| Crystal | Symmetry | Method | Formation energy [eV per atom] |
|---|---|---|---|
| ThDySbO2 | P4/nmm | r²SCAN | -3.02 |